## Pd4InSi (Pmc21)
r²SCAN results
bulk modulus K: 134 GPa

## calcite-type aluminium orthoborate (R-3c)
r²SCAN results
E_f: -2.96 eV atom⁻¹

## strontium dioxide (SrO2) (Immm)
r2SCANh results
E_f: -2.06 eV atom⁻¹
expt.: SrO2 (I4/mmm): formation enthalpy = -633.4 kJ/mol, or -2.188 eV/atom (298 K)

## Ge2VO6 (C2/c)
r2SCAN+DMFT on the frontier bands at 600 K results
instantaneous local moment √⟨m_z²⟩ from DMFT for the frontier bands: 1 μ_B

## Bi4MnFe3O12 (P1)
HSE06 results
volume: 13.6 Å3/atom

## Ca5Ni3 (C2/m)
r²SCAN results
calculated density: 2.95 g/cm3
signed distance to the hull of all other phases (positive above): 87 meV per atom
atomization energy per atom: 3.06 eV atom⁻¹
total density of states (TDOS) at E_F: 0.55 per eV per atom

## MnNbF6 (Fm-3m)
r2SCAN+DMFT at 600 K results
smaller of the magnetic-ion shares of the valence and conduction band edge states in DMFT, taken as 0 when no gap exists or a wide band sets it: 85 %

## Cu3AsSe2S2 (C2)
r2SCANh results
calculated minimum vertical gap between the valence and conduction bands: 0.50 eV
calculated density: 5.16 g/cm3
signed distance to the hull of all other phases (positive above): 7 meV per atom